Formula & Symmetry & Functional & Theoretical min. direct gap (G0W0, incl. SOC) [eV] & Theoretical G0W0+SOC direct–fundamental gap difference [eV] \\
\hline
Ga₅Sc₃O₁₂ & Cm, No. 8 & G₀W₀@r2SCAN (with r2SCAN's spin-orbit coupling added) & 5.54 & 0.00 \\
aluminum arsenite & R3̄, No. 148 & G₀W₀@r2SCAN (with r2SCAN's spin-orbit coupling added) & 6.94 & 0.46 \\
Ba2Ta2O7 & Cmcm & G₀W₀@r2SCAN (with r2SCAN's spin-orbit coupling added) & 4.84 & 0.00 \\
ZnCd₄S₅ & I4̄, No. 82 & G₀W₀@r2SCAN (with r2SCAN's spin-orbit coupling added) & 2.52 & 0.00 \\
BeHg₂Te₃ & Cmc2₁, No. 36 & G₀W₀@r2SCAN (with r2SCAN's spin-orbit coupling added) & 1.10 & 0.00 \\
LiCa4B3N6 & Im-3m & G₀W₀@r2SCAN & 4.87 & 0.77 \\
BaBS₃ & P2₁/c, No. 14 & G₀W₀@r2SCAN (with r2SCAN's spin-orbit coupling added) & 4.37 & 0.07 \\
Hf₄Ba₅S₁₃ & I4/mmm, No. 139 & G₀W₀@r2SCAN (with r2SCAN's spin-orbit coupling added) & 2.03 & 0.32 \\